the gas-phase dissociation InMe(NEt2)⁻ → InMe + NEt2⁻ by ωB97M-V//ωB97X-D3(BJ) (remark: not checked against measurements) -> ΔE_diss(0 K) 1.97 eV
bare TiN(100), O atom (bonded to Ti of the surface) of the adsorbed product of the step RuO4 → RuO3* + O*, coverage 0.86 per nm² by PBEsol ΔSCF on r2SCAN+rVV10 geometries (remark: its lab check passed, but had no case like this; may be in another magnetic state; the product may have lower forms) -> O 1s core-electron binding energy (CEBE) from E_F on a scale anchored to one measured line 528.91 eV
titanium trialuminide (Al3Ti) [I4/mmm], randomly distributed Ti vacancies, D0₂₂ structure, 12.0 defects per 100 lattice sites, i.e. 48% of the Ti sublattice by GGA-PBEsol (remark: many defects may have changed form on relaxing; a cell changed shape, which a film might not allow) -> minimum Ti–Ti nearest-neighbor distance 3.48 angstrom, minimum Ti–Al nearest-neighbor distance 2.60 angstrom, minimum Al–Al nearest-neighbor distance 2.48 angstrom
the gas-phase reaction Ru(tmm)(CO)2 + Si(OH)3(Si(OH)3) → Ru(Si(OH)3)2(tmm)(CO)2, second reactant: a molecular model of an oxygen vacancy, which is an Si-Si bond; surface modeled: silica; tmm: trimethylenemethane by ωB97X-D3(BJ) -> entropy of reaction at 298 K and 1 bar -225.6 J/(mol K), ΔZPVE from reactants to products 13.7 kJ mol⁻¹
gas-phase reaction Al(CH3)3 + Si(O)(OSiH3)3 → Al(CH2)(CH3)2 + Si(OH)(OSiH3)3, second reactant: a molecular model of a non-bridging oxygen, which is an Si-O radical; surface modeled: silica by PBE0-D3(BJ)//ωB97X-D3(BJ) (remark: not checked against measurements; the pair has a much lower bound form, so the molecule may stay on the site instead) -> enthalpy of reaction at 298 K -94.9 kJ mol⁻¹
bare Mo(110), reaction MoO2Cl2 → MoO2Cl* + Cl* at a full inhibitor layer of ethanethiol (bound by EtSH → C2H5S* + ½ H2; 5.9 per nm²), less one molecule per cell,, 1.54 nm² cell by rev-vdW-DF2//r2SCAN+rVV10 (remark: not checked against measurements) -> reaction energy from the separated reactants to the adsorbed products -3.27 eV
reaction H2O2 + SiH2(OH)(GeH3) → H2O + SiH2(OH)(OGeH3) in aqueous solution, undissociated solutes at 1 mol L⁻¹ in pure water, no explicit solvent molecules by LC-ωPBE-D3(BJ)/SMD//B3LYP-D4 (remark: checked against only a few measurements) -> ΔG of reaction (25 °C) -454.2 kJ mol⁻¹
gaseous NH2CH2CH2NH2, 10 Pa in 100 Pa N2 by unimolecular rate theory on PBE0-D3(BJ) (remark: the same calculation in ωB97M-V missed its lab check on main-group rates) -> upper-limit log10 k_tot (k_tot in s⁻¹), single-step unimolecular dissociation, all channels, 100 °C -22.4, upper-limit log10 k_tot (k_tot in s⁻¹), single-step unimolecular dissociation, all channels, 200 °C -13.6, upper-limit log10 k_tot (k_tot in s⁻¹), single-step unimolecular dissociation, all channels, 300 °C -8.0, upper-limit log10 k_tot (k_tot in s⁻¹), single-step unimolecular dissociation, all channels, 400 °C -4.1, lower bound on decomposition temperature T_dec, defined by a total one-step unimolecular rate of 0.01 s⁻¹ 475 °C
amorphous InGaZnO4 with a low mass density of 5.24 g cm⁻³, metal with the most spin at interstitial H (charge 0; with a neutral H atom or a hole on O) by LAK on r2SCAN geometries (remark: a learned potential made the glass; the isotropic part lacks core polarization; such forms are almost never the stable ones; some sites ionize in HSE06) -> isotropic ⁶⁷Zn hyperfine coupling (mean over 6 sites where that is Zn) -50.0 MHz, isotropic ⁶⁷Zn hyperfine coupling (lowest of 6 sites where that is Zn) -93.0 MHz, isotropic ⁶⁷Zn hyperfine coupling (highest of 6 sites where that is Zn) -8.0 MHz, scatter (1σ) of the isotropic ⁶⁷Zn hyperfine coupling (over 6 sites where that is Zn) 33 MHz
amorphous carbon-doped silicon oxide (SiCOH) with a methyl/Si molar ratio of one third (represented by Si30C10O55H30), reaction Si-CH3 + HCl → Si-Cl + CH4 of one molecule with one Si-CH3 bond, averaged over 3 representative bonds by rev-vdW-DF2 on r2SCAN+rVV10 geometries (remark: barely checked against measurements; the glass is a bond-switching model; probably about 0.2 eV too low, to judge by coupled cluster on molecules) -> energy of the transition state with respect to the separated reactants (free molecule and glass) 1.74 eV, transition-state energy above the molecule's lowest state beside the bond 1.95 eV
gaseous ReMe3, name: trimethylrhenium by ωB97M-V//ωB97X-D3(BJ) -> vertical ionization potential 6.59 eV
indium zinc oxide (amorphous, 1 In per 5 Zn), Zn atom (bonded to 4 O; 3.85 Å from the defect) at interstitial H (charge -1; as a hydroxyl; nearest metals Zn at 2.3 Å, Zn at 2.4 Å, Zn at 2.4 Å, Zn at 2.5 Å and In at 2.8 Å) by r²SCAN (remark: not checked against measurements; a learned potential made the glass; it may ionize in a larger cell; metals trap two of the electrons, and in HSE06 such forms are almost never as stable as charge +1; without the cell's charged background, about 0.2 eV higher per unit of positive charge; with the core hole its sign may differ) -> initial-state contribution to the Zn 1s binding energy shift from the average over Zn atoms in the defect-free film 0.12 eV, initial-state ΔBE(Zn 1s) vs. the same atom without the defect 0.07 eV